{"formula": "isolated Ni adatom on Cu(100)", "xc": "r²SCAN+rVV10", "ΔE for adatom–surface atom exchange [eV]": -0.374}